When a nanosheet of monoclinic VSn2S2Se4 (C2/m) (1L) is calculated with DFT-PBEsol, the work function is 5.73 eV.
When a slab cut parallel to the (100) plane of In6Al (thickness ≈ 12 Å, Mg substituted for the outermost In) is calculated with DFT-PBE, the work function is 3.66 eV.
We ran DFT (LDA) on a nanosheet of 1T-titanium(IV) selenide (P-3m1) (thickness of 2 layers) and found that its work function is 5.64 eV.
We ran DFT-PBEsol on B substituting for C in a sheet of C (under +2% of biaxial strain in its plane, 3.12% B) (remark: doubtful) and found that its work function is 5.19 eV.
When the 6R-calcium disilicide(11-20) surface (3.9 Å slab) is calculated with DFT-PBE, the work function is 3.60 eV.
We ran DFT (LDA) on a sheet of 4Hb-TaSe2 (P63/mmc) (1 layer) and found that its work function is 4.93 eV.
When the B2 RuTi(1 1 0) surface (6.5 Å slab) is calculated with DFT-PBE, the work function is 4.57 eV.
We ran DFT (LDA) on the (100) surface of rutile VO2 (P42/mnm) (11.4 Å film) (remark: doubtful) and found that its work function is 6.09 eV. In experiments on VO2 (P21/c), the work function is 4.81 eV.
We ran DFT (LDA) on the tetragonal Ba2IrO4(0 0 1) surface (I4/mmm) (19.6 Å slab) and found that its work function is 2.37 eV.
We ran PW91 on the C40 tantalum disilicide(0001) surface (6.6 Å slab) and found that its work function is 4.07 eV. When TaSi2 (P6222) is measured, the work function is 4.71 eV (298 K).
We ran DFT-PBEsol on the (11-20) surface of PbSiGe2 (R3m) (6.3 Å film) and found that its work function is 4.69 eV.
We ran DFT-PBE on a slab cut parallel to the (001) plane of Ag (metallic silver) (thickness ≈ 8 Å, Co substituted for the outermost Ag) and found that its work function is 4.43 eV.
When a nanosheet of trigonal ZrSeTe (P3m1) (1L) is calculated with DFT (LDA), the work function is 5.13 eV.
When a (001) film of Ag2CuAl2 (about 9 Å thick ({110} on the underlying tetragonal axes), with Pt for the outermost Ag) is calculated with DFT-PBEsol, the work function is 4.70 eV.
We ran DFT (LDA) on a slab cut parallel to the (0001) plane of LiHg3 (≈7-Å-thick layer) and found that its work function is 4.37 eV.
We ran SCAN on the orthorhombic ZrPtSi(0 0 1) surface (Pnma) (18.8 Å slab) and found that its work function is 3.96 eV.